{"formula": "quartz (silica)", "sg": "#154", "case": "vanadium dopant on a silicon site, charge 0, spin 1/2, about C2 symmetry, nucleus: O with 2 Si at 1.61 Å, 3.59 Å from the atom with the most spin, mean of 2 alike", "xc": "DD-PBE0 on HSE06 geometries", "isotropic ¹⁷O hyperfine coupling a [MHz]": -0.76, "axial ¹⁷O hyperfine coupling b (A∥ = a + 2b) [MHz]": -0.28, "quadrupole coupling eQVzz/h of ¹⁷O [MHz]": -5.47, "net spin on the atom (in its Voronoi cell) [electrons]": 0.001}
{"formula": "F-for-O substitution in a monoclinic ZrO2(010) stack with TiN(001) electrodes on both sides", "case": "N = 9.2×10¹³ cm⁻², 2.0 Å from the electrode's outermost plane at interface 1, site with 1 Ti and 2 Zr bonds", "xc": "r2SCAN", "remark": "one site in one model; not checked against measurements", "formation energy at the electrode's Fermi level (against F2 molecules and O2 molecules) [eV]": 0.56}
{"formula": "C-type yttrium oxide", "case": "H_i–Al_Y center, charge +1, C1 symmetry, local vibrational mode: the 5th highest of 6, mainly a stretch of O-Al", "xc": "r2SCAN", "remark": "the structure may be metastable in r2SCAN; may lie within the host's longitudinal optical band", "share of the mode's kinetic energy (on an O 1.83 Å from the defect's Al)": 0.22, "share of the mode's kinetic energy (on the defect's Al)": 0.20, "share of the mode's kinetic energy (on a nearby O)": 0.12, "share of the mode's kinetic energy (on an O 1.85 Å from the defect's Al)": 0.03, "share of the mode's kinetic energy (on an O 1.82 Å from the defect's Al)": 0.03}
{"formula": "silicon (amorphous, hydrogenated, 10 at.% H, cell formula H12Si108)", "case": "one Ar atom, min.-energy site, 1 cell, d(center–nearest atom) = 2.19 Å in pristine glass, min. contact d(Ar···H) = 2.48 Å", "xc": "rev-vdW-DF2 on r2SCAN+rVV10 geometries", "remark": "not checked against measurements; a learned potential made the glass", "solution energy (from the free gas, negative if bound) [eV]": 0.18}
{"formula": "ruthenium", "sg": "#194", "case": "freestanding (0001) thin film (t = 0.64 nm), slab of 3 atomic layers, ordered H adlayer (7.9 atoms/nm²) on the top surface, 300 K, transport along [1-100]", "xc": "RPBE on rescaled r2SCAN geometries", "remark": "not checked against measurements", "ballistic conductance per width [G₀/nm]": 12.4, "ballistic conductance per cross-sectional area [×10¹⁵ S/m²]": 1.49, "ratio to the bulk's ballistic conductance per area": 1.08, "ratio to the bulk's conductivity (at the same constant relaxation time)": 0.837, "ratio to the clean film's ballistic conductance (along the same crystal direction)": 0.948}
{"formula": "tantalum disilicide", "sg": "#180", "case": "iron on the tantalum sublattice at the (0001) stacking fault, R = 1/6[2-1-10]", "xc": "RPBE on r2SCAN geometries", "remark": "not checked against measurements; this method finds another magnetic state", "segregation energy (on the site nearest the fault plane, negative if bound) [eV]": 0.385, "segregation energy (on the lowest site near the fault, negative if bound) [eV]": -0.116}
{"formula": "the aqueous conversion of [In(H2PO4)2(H2O)4]⁺ (octahedral, singlet, ligand bound by 2 phosphoryl O, protonated at phosphoryl O ×4) to [In(H2PO4)2(H2O)3]⁺ (octahedral, singlet, ligand bound by 3 phosphoryl O, protonated at phosphoryl O ×4)", "case": "balanced by liquid water; ligand, in any protonation state: phosphate", "xc": "LC-ωPBE-D3(BJ)/SMD//B3LYP-D4 with no outer waters", "remark": "not checked against measurements", "standard Gibbs energy change at 25 °C [kJ/mol]": 11.2}
{"formula": "alpha-alumina", "sg": "#167", "case": "C_i center, spin magnetic moments of 0 and 1 μB in charge states 0 and -1, respectively", "xc": "DD-r2SCAN", "remark": "a lower electronic state was found; such values missed their lab check", "vertical emission energy if radiative (electron capture at charge 0) [eV]": 2.45, "vertical photoionization energy (electron release from charge -1) [eV]": 6.09, "vertical emission energy if radiative (hole capture at charge -1) [eV]": 4.06, "vertical photoionization energy (hole release from charge 0) [eV]": 7.70}
{"formula": "an extra Mg atom in organosilicate glass (SiCOH) with CH2 as a quarter of its bridges", "case": "mean over cells' lowest sites", "xc": "DD-PBE0 on r2SCAN geometries", "remark": "not checked against measurements; the glass is a bond-switching model", "transition level above valence band (+2/0) [eV]": 4.54}
{"formula": "Ni(CH3N(CH3)CH2CHN(CH3)CH3) adsorbed on Al/Ni-terminated NiAl(110)", "xc": "rev-vdW-DF2", "C-C bond length within the adsorbate [Å]": 1.51}
{"formula": "gaseous NHBr2", "case": "name: dibromoamine", "xc": "ωB97X-D3(BJ)", "Hirshfeld charge on the N atom [e]": -0.17, "Hirshfeld charge on the H atom [e]": 0.13, "Hirshfeld charge on each Br atom [e]": 0.02}
{"formula": "Ti at the fcc Ir Σ5 (310)[001] symmetric tilt GB", "case": "Ir substitutional site, 2.9 Å off the boundary plane, 1 solute/0.94 nm²", "xc": "r2SCAN", "remark": "this method missed its lab check", "segregation energy from a substitutional site in bulk Ir (negative if bound) [eV]": 0.12}
{"formula": "the reaction SiH2* → SiH* + H* on W(110)", "xc": "harmonic transition-state theory on r2SCAN+rVV10//rev-vdW-DF2", "remark": "the same calculation in rev-vdW-DF2 missed its lab check on barriers", "log10 of the forward rate constant in s⁻¹ (200 °C)": 12.8, "log10 of the forward rate constant in s⁻¹ (300 °C)": 12.8, "log10 of the forward rate constant in s⁻¹ (400 °C)": 12.8, "log10 of the backward rate constant in s⁻¹ (300 °C, per site at unit coverages)": 8.7}
{"formula": "the gas-phase ion-pair formation e⁻ + TiCl2Br → TiClBr⁺ + Cl⁻ + e⁻", "xc": "PBE0-D3(BJ)//ωB97X-D3(BJ)", "remark": "not checked against measurements", "thermochemical threshold energy at 0 K [eV]": 8.93}
{"formula": "the gas-phase dissociative electron attachment e⁻ + Cu(nacnac)(NH3) → Cu(NH3)⁻ + nacnac", "case": "nacnac: N,N'-dimethyl-2,4-pentanediiminato", "xc": "ωB97M-V//ωB97X-D3(BJ)", "remark": "not checked against measurements", "thermochemical threshold energy at 0 K [eV]": 3.48}
{"formula": "clean Mo(110)", "case": "surface Mo atom (bonded to 10 Mo, and to 2 C and Ru of the adsorbate; 0.1 Å above the adsorbate-free surface's top heavy atom) beside intact adsorbed (benzene)(1,3-cyclohexadiene)ruthenium, surface coverage 0.89 nm⁻²", "xc": "RPBE ΔSCF on r2SCAN+rVV10 geometries", "remark": "its lab check passed, but had no case like this; partly dissociated, with a bond stretched by over 18%", "core-level Mo 3d5/2 binding energy (from the Fermi level, calibrated to one measured line) [eV]": 227.92, "core-level Mo 3d5/2 binding-energy shift (relative to the substrate's own line) [eV]": 0.03}